First-principles data

The (0001) surface of VPd3 (space group P63/mmc) (4.4 Å film) was studied in HISS, where its net magnetic moment equals 0.7 μB/atom.